Calculated properties

formula	symmetry	case	method	remark	result
solid Cu2(C14H25N2O)2 (C14H25N2O has SMILES COC(=NC1CCCCC1)[N-]C1CCCCC1)	-	molecular solid crystallizing in P21/c, primitive cell containing 2 formula units	r2SCAN+rVV10//rev-vdW-DF2	the same calculation in rev-vdW-DF2 missed its lab check on differences between like compounds; melting and decomposition are ignored; a very soft mode may overstate the entropy and pressure	log10 of the vapor pressure in Pa (25 °C) -15.8; log10 of the vapor pressure in Pa (225 °C) -0.5; log10 of the vapor pressure in Pa (275 °C) 1.5; log10 of the vapor pressure in Pa (325 °C) 3.2; sublimation temperature at a vapor pressure of 1 Torr 565 K
ordered In0.125Al0.875N	Cm	beryllium at the aluminum position (Be_{Al}), ordered-alloy cell, site 4b, N coordination number 4, mean interatomic distance to these N atoms 1.89 Å	HSE06	not checked against measurements	emission width at 300 K (electron capture at charge 0) 0.69 eV
bimolecular oxidative-addition reaction between IrCl3(g) and NH3(g) producing IrH(NH2)Cl3(g)	-	-	transition-state theory with Eckart tunneling on CCSD(T)//ωB97X-D3(BJ)	the same calculation in ωB97M-V missed its lab check on rates; a large T1 diagnostic; needs a change of spin, so may be far slower; may be far slower at low pressure; the pair may be trapped as a complex; strong spin-orbit coupling is left out; its basis overbinds saddles with such heavy atoms, so the barrier is probably too low	log10 of the rate constant in cm³ molecule⁻¹ s⁻¹ (100 °C, triplet path, high-pressure limit) -13.1; log10 of the rate constant in cm³ molecule⁻¹ s⁻¹ (200 °C, triplet path, high-pressure limit) -13.2; log10 of the rate constant in cm³ molecule⁻¹ s⁻¹ (300 °C, triplet path, high-pressure limit) -13.2; log10 of the rate constant in cm³ molecule⁻¹ s⁻¹ (400 °C, triplet path, high-pressure limit) -13.2
SiN:H (amorphous, H content 20 at.%, model Si44N62H26)	-	reaction Si-H + NH3 → Si-NH2 + H2 of one molecule with one Si-H bond, at one 1.49 Å Si–H bond selected for a low product energy, attacked Si coordinated by 1 H and 3 N, leaving H by 1 Si	r2SCAN on r2SCAN+rVV10 geometries	the same calculation in r2SCAN+rVV10 missed its lab check on reaction energies; the glass is a bond-switching model; other bonds change too	reaction energy (from the free gas and the empty glass, with the by-product removed to the gas, negative if favourable) -0.75 eV
otherwise H-passivated Si(001)-2×1 surface with non-rebonded SB steps	-	reaction GeH3* + H* → GeH2* + H2(g) (elimination from an adsorbed fragment; the group's H leaves with the other site's H) at two neighbouring atoms of a step's edge (Si-GeH3 and Si-H), surface supercell of 4.73 nm²	HSE06-D3(BJ)//r2SCAN+rVV10	not checked against measurements; other bonds change too; the path's product lies well above the lowest	reaction energy (to the separated products) 2.22 eV; reaction energy (to the adsorbed products, before desorption) 2.14 eV; desorption energy of the gaseous product 0.07 eV
Ni substituting for Al at the metastable form of the coincidence interface of NiAl(110) with N-terminated wurtzite AlN(000-1)	-	one antisite atom per 0.93 nm², 8:11 coincidence of surface cells, 12.4° rotation, AlN strained by 3.7% and -2.7%	r2SCAN	not checked against measurements; an idealized interface, with no sites tried inside the AlN; the clean interface may be only metastable; the conductor would break within itself first; the fracture surfaces are metastable	free-surface segregation energy from a substitutional site in bulk NiAl (negative if bound) (antisite atom on the NiAl fracture surface) -0.32 eV
gaseous MoF5(SH)	-	name: pentafluoro(sulfanyl)molybdenum	ωB97X-D3(BJ)	-	Hirshfeld charge on the Mo atom 1.02 e; least positive Hirshfeld charge on one F atom -0.22 e; most positive Hirshfeld charge on one F atom -0.18 e; Hirshfeld charge on the sulfanyl ligand 0.00 e
formation of [Pb(OH)3]⁻ from aqueous [Pb(OH)2(H2O)2] with release of H2O and H⁺	-	-	r2SCAN-D4/SMD//B3LYP-D4 with 12 explicit outer waters	the same calculation in ωB97M-V/SMD missed its lab check; the method's mean absolute error on like measurements is 2.6 log units	pKa at 25 °C 9.6
amorphous 2:1:2 indium-gallium-zinc oxide	-	O atom (of a hydroxyl; neighbours Ga at 1.88 Å (which has 4 O), Zn at 2.03 Å (4 O), Zn at 2.14 Å (6 O); H at 1.020 Å; 1.02 Å from the defect) at interstitial H (charge +1; as a hydroxyl; nearest metals Ga at 2.3 Å, Ga at 2.3 Å, Zn at 2.7 Å, In at 2.8 Å and Zn at 3.0 Å)	LAK on r2SCAN geometries	such values missed their lab check; a learned potential made the glass; the sign means little, as η is near 1	quadrupole coupling C_Q of ¹⁷O -3.58 MHz; field-gradient asymmetry η 0.95
gas-phase reaction Ni(CO)3(NMe3) → Ni(CO)3 + NMe3	-	-	a collision-limit estimate on CCSD(T)//PBE0-D3(BJ)	not checked against measurements; the program warned about an electronic state	log10 of an upper bound on the high-pressure rate constant in s⁻¹ (200 °C) 8.2; log10 of an upper bound on the high-pressure rate constant in s⁻¹ (300 °C) 10.0; log10 of an upper bound on the high-pressure rate constant in s⁻¹ (400 °C) 11.3
4H-SiC	-	carbon vacancy complexed with a hydrogen interstitial defect (V_{C}–H_{i}), most stable geometry for each charge state	DD-r2SCAN	not checked against measurements	lowest principal value of the elastic dipole (positive if it expands the crystal) (charge +1, Fermi level at the valence band top) -6.9 eV; middle principal value of the elastic dipole (positive if it expands the crystal) (charge +1, Fermi level at the valence band top) -0.4 eV; highest principal value of the elastic dipole (positive if it expands the crystal) (charge +1, Fermi level at the valence band top) 13.1 eV
MeSH adsorbed on bare NiAl(110)	-	coverage 1.08 per nm², intact	r2SCAN+rVV10	-	shortest bond from adsorbate S to surface Ni 2.24 Å; largest change in S-H bond length on adsorption 0.009 Å; largest change in S-C bond length on adsorption 0.006 Å; largest change in C-H bond length on adsorption 0.002 Å